Simulation summary

| crystal | case | theory | remark | log10(k_f/s⁻¹) at 200 °C | log10(k_f/s⁻¹) at 300 °C | log10(k_f/s⁻¹) at 400 °C | common logarithm of the rate constant of the back reaction in s⁻¹ per site, at 300 °C and unit coverages |
|---|---|---|---|---|---|---|---|
| the reaction HCOOH* → HCOO* + H* on Ru(0001) precovered with 1.3 PhEt per nm² | 1.59 nm² cell, PhEt: ethylbenzene | harmonic transition-state theory on r²SCAN+rVV10//rev-vdW-DF2 | the same calculation in rev-vdW-DF2 missed its lab check on clean surfaces' barriers | 12.2 | 12.4 | 12.5 | 0.1 |
| the reaction OBO* → BO* + O* on Mo(110) | - | harmonic transition-state theory on RPBE//rev-vdW-DF2 | - | 6.3 | 7.5 | 8.3 | 2.7 |